Simulation summary

Q: What does r2SCAN+rVV10 give for HgNbS2 in Pmc2_1?
A: The E_form is -0.94 eV per atom.